compound; symmetry; system; method; remark; result
wurtzite magnesium telluride (10-10); -; 15.8 Å slab; GGA-PBE; -; electron affinity 3.21 eV
nickel phosphorus trisulfide; C2/m, No. 12; -; LDA; not the ground state; magnetic moment 0.29 μB per atom